| Crystal | Theory | Remark | log10 p (cm^-3) | Acceptor binding energy [eV] | log10 of the compensating charge density in cm⁻³ | μ − μ_sat [eV] |
|---|---|---|---|---|---|---|
| 4H polytype of SiC containing 10^17.8 Al dopant atoms/cm³ after 1500 °C growth in a 10^−1 bar hydrogen ambient with anion share 1 followed by annealing at 1200 °C | VASP (PBEsol with hybrid band edges) | hydrogen from H2 or its compound with the anion, whichever gives it the lower chemical potential | 15.75 | 0.354 | 12.69 | -0.943 |